First-principles data

According to transition-state theory on rev-vdW-DF2//r2SCAN+rVV10, (cyclopentadienyl)tris(dimethylamido)hafnium adsorbed on a full inhibitor layer of pivalic acid (bound by tBuCOOH → C5H9O2* + ½ H2; 3.8 per nm²), less one molecule per cell, on bare Ru(0001) (1.57 nm² cell, gas at 10 Pa) (remark: not checked against measurements; with estimated vibrations) has a log10 of the equilibrium fractional coverage by the intact molecule at 250 °C, ignoring reactions of -10.2. At the transition-state theory on rev-vdW-DF2//r2SCAN+rVV10 level, HfCl4 adsorbed on a full inhibitor layer of ethanol (bound by EtOH + OH* → C2H5O* + H2O; 5.4 per nm²) on amorphous Al2O3 with 7.2 OH per nm² (1.11 nm² cell, gas at 10 Pa) (remark: not checked against measurements; one patch of a glass that a learned potential made; the slab has a lower form; with estimated vibrations) shows a log10 of the equilibrium fractional coverage by the intact molecule at 250 °C, ignoring reactions of -7.2. According to transition-state theory on HSE06-D3(BJ)//r2SCAN+rVV10, butylamine adsorbed on non-crystalline SiO₂ with 4.1 surface OH groups per square nanometer (1.45 nm² surface unit cell, gas-phase pressure of 10 Pa) (remark: not checked against measurements; one patch of a glass that a learned potential made; the slab has a lower form) has a log10 of the equilibrium fractional coverage by the intact molecule at 250 °C, ignoring reactions of -1.4. At the transition-state theory on HSE06-D3(BJ)//r2SCAN+rVV10 level, butanethiol adsorbed on chlorinated monoclinic HfO2(-111), with 2.3 terminal Cl and 6.9 bridging Cl per nm² (1.31 nm² cell, gas at 10 Pa) (remark: not checked against measurements; includes the strain of a crowded layer) shows a log10 of the equilibrium fractional coverage by the intact molecule at 250 °C, ignoring reactions of -7.3. According to transition-state theory on rev-vdW-DF2//r2SCAN+rVV10, (cyclopentadienyl)tris(dimethylamido)hafnium adsorbed on a full inhibitor layer of acetylacetone (enol) (bound by Hacac + NH2* → C5H7O2* + NH3; 3.4 per nm²) on amorphous Si₃N₄ with surface densities of 4.3 NH₂ and 4.3 NH per nm² (1.16 nm² surface unit cell, gas-phase pressure of 10 Pa) (remark: not checked against measurements; one patch of a glass that a learned potential made; the slab has a lower form; with estimated vibrations) has a log10 of the equilibrium fractional coverage by the intact molecule at 250 °C, ignoring reactions of -12.0. According to transition-state theory on rev-vdW-DF2//r2SCAN+rVV10, bis(tert-butylimido)bis(dimethylamido)molybdenum adsorbed on a full inhibitor layer of acetylacetone (enol) (bound by Hacac → C5H7O2* + ½ H2; 2.7 per nm²) on bare W(110) surface (1.48 nm² surface unit cell, gas-phase pressure of 10 Pa) (remark: not checked against measurements; with estimated vibrations) has a log10 of the equilibrium fractional coverage by the intact molecule at 250 °C, ignoring reactions of -9.7. According to transition-state theory on optB88-vdW//r2SCAN+rVV10, HfCl4 adsorbed on a full inhibitor layer of iodoethane (bound by EtI → C2H5* + I*; 2.7 per nm²), less one molecule per cell, on bare Cu(111) surface (1.48 nm² surface unit cell, gas-phase pressure of 10 Pa) (remark: not checked against measurements; with estimated vibrations) has a log10 of the equilibrium fractional coverage by the intact molecule at 250 °C, ignoring reactions of -2.9. At the transition-state theory on r2SCAN+rVV10 level, tricarbonyl(cycloheptatriene)molybdenum adsorbed on non-crystalline TiO₂ with 4.1 surface OH groups per square nanometer (1.46 nm² surface unit cell, gas-phase pressure of 10 Pa) (remark: not checked against measurements; one patch of a glass that a learned potential made) shows a log10 of the equilibrium fractional coverage by the intact molecule at 250 °C, ignoring reactions of -4.7. At the transition-state theory on rev-vdW-DF2//r2SCAN+rVV10 level, (dimethylamino)trimethylsilane adsorbed on TiN(111) surface with 1 ML of NH at the lattice positions of the next N layer (0.93 nm² surface unit cell, gas-phase pressure of 10 Pa) (remark: not checked against measurements) shows a log10 of the equilibrium fractional coverage by the intact molecule at 250 °C, ignoring reactions of -8.7.